Simulation summary

Task: estimate the HSE result for monoclinic ordered Cs₀.₅Rb₀.₅TlHgS₂ [P2].
Answer: CBM effective mass 0.52 m0

Q: What does r²SCAN give for triclinic Ca₂Sb₂O₇ [P-1]?
A: The CBM effective mass is 0.43 m0.